Computed values

monoclinic ZrO2 (P21/c), Ti substituting for Zr, charge 0, atom: O with 3 Zr at 2.13 to 2.22 Å and 1 Ti at 2.33 Å, 2.3 Å from the defect by PBEsol ΔSCF on r²SCAN geometries (remark: such values missed their lab check) → O 1s binding energy shift with respect to the corresponding site in the pristine bulk -0.23 eV, O 1s core-level shift with respect to the site-averaged pristine bulk value -0.01 eV
HfF4 (bulk) (C2/c), etch reaction HfF4(s) + 4 CH4(g) → Hf(CH3)4(g) + 4 HF(g) by ωB97M-V//r²SCAN+rVV10 (remark: only r2SCAN+rVV10 has a lab check's verdict) → overall reaction energy per atom removed 12.35 eV
D019 Al3Y (P63/mmc), r2SCAN-optimized geometry by PBEsol → average carrier speed at the Fermi level 6.57 ×10⁵ m/s
Ta(NH)F(ads) → TaNF(ads) + H(ads) on ε-TaN(10-11) (N termination) by harmonic transition-state theory on RPBE//rev-vdW-DF2 → log10 of the forward rate constant in s⁻¹ at 200 °C 4.8, log10 of the forward rate constant in s⁻¹ at 300 °C 6.2, log10 of the forward rate constant in s⁻¹ at 400 °C 7.2, log10 of the backward rate constant in site⁻¹ s⁻¹ at 300 °C and unit coverages 0.5
RuCp2 adsorbed on bare NiSi(010), in the setting Pnma, whose b is the shortest axis, molecular adsorbate, areal density 0.89 nm⁻² by r²SCAN+rVV10 (remark: the thin slab distorts; the surface is metastable, as it has a lower form; at best metastable, as a reacted form is lower in r2SCAN+rVV10) → distortion energy of the surface on adsorption 0.01 eV, deformation energy of the adsorbate 0.06 eV, interaction energy between the deformed adsorbate and the deformed surface -0.87 eV, nonlocal correlation contribution to the adsorption energy (dispersion) -0.58 eV
gas-phase dissociation Ni(MeCp)(OH) → Ni(OH) + MeCp by B2GP-PLYP-D3(BJ)//ωB97X-D3(BJ) (remark: not checked against measurements; spin-contaminated; an electronic state is unsure) → bond dissociation energy at 0 K 3.78 eV
M-phase (P21/c) HfO2 (001) film with 6 layers of metal ions and vacuum on both sides, 26 Å² surface cell, 1 × (one O swapped for 2 F) on each of the top and bottom faces by r²SCAN+rVV10 (remark: not checked against measurements) → (d_1,2 − d_bulk)/d_bulk for cation planes numbered from the surface (mean over both sides of the slab) -0.5 %, (d_2,3 − d_bulk)/d_bulk for cation planes numbered from the surface (mean over both sides of the slab) 0.2 %, (d_3,4 − d_bulk)/d_bulk for cation planes numbered from the surface (mean over both sides of the slab) 0.1 %
CH3NCH* → CH3N* + CH* on TiSi(210) (Si-term., b < c < a) by RPBE//rev-vdW-DF2 → activation energy from the adsorbed reactant 0.94 eV
the gas-phase reaction Cd(NH2)2 → Cd(NH2) + NH2 by ωB97M-V//PBE0-D3(BJ) (remark: not checked against measurements) → ΔH_diss(298 K) of the bond 295.3 kJ mol⁻¹, ΔG (298 K, 1 bar) 250 kJ mol⁻¹, ΔG (500 K, 1 bar) 219 kJ mol⁻¹, ΔG (700 K, 1 bar) 188 kJ mol⁻¹
V_As near the interface of Al2O3 with cation-terminated In0.5Ga0.5As(001), 1.9 Å in from the Al2O3-covered, cation-terminated bottom (001) surface of In0.5Ga0.5As, interface 2, site coordinated to 2 Ga and 2 In by TASK (remark: one site in one model; a metastable level in HSE06; includes a wider rearrangement of the stack; the same calculation in HSE06 missed its lab check) → +1/0 trap level above the In0.5Ga0.5As valence band edge 0.58 eV, 0/-1 trap level above the In0.5Ga0.5As valence band edge 0.57 eV
Si3Ge (P-4m2) with a substitutional Ga concentration of 3.8×10²⁰/cm³ (3.12% of Ge lattice sites), neutral dopants arranged periodically in an ordered alloy, fixed undoped r2SCAN cell, without spin-orbit interaction by LAK on r²SCAN geometries (remark: the same calculation in HSE06 missed its lab check) → optical mass m_opt of the pristine host in the rigid-band approximation (RBA) at equivalent hole doping 0.340 m_0, unscreened plasma energy of the undoped host in the rigid-band approximation at the same hole concentration 1.24 eV
isolated system of one neutral yttrium atom and one neutral tungsten atom, for the lowest-energy unrestricted determinant found by scalar-relativistic r²SCAN (remark: spin-contaminated, so the true ground state's may differ) → net number of unpaired electrons at 1.8 Å 1, net number of unpaired electrons at 2.2 Å 3